Calculated properties

DFT-r2SCAN run on orthorhombic In9 La11 Rh4 in No. 65 (remark: another defect is cheaper) finished: energy of the cheapest swap of two unlike atoms = 1.47 eV
DFT-r2SCAN run on hexagonal Ag1 Al2 Au1 O4 in No. 187 finished: bulk modulus = 184 GPa
DFT-r2SCAN run on Mg5TeSe3S in P3m1, elements: metals (remark: another defect is cheaper) finished: energy of the cheapest swap of two unlike atoms = 7.18 eV
r2SCAN+rVV10 run on orthorhombic Al8 Ga8 Ge1 Sb8 Si3 Te4 in No. 16 finished: binding energy of a hydrogen-like donor = 13.7 meV, orbital radius of a hydrogen-like donor = 39.0 Å, static permittivity that screens a point charge = 13.4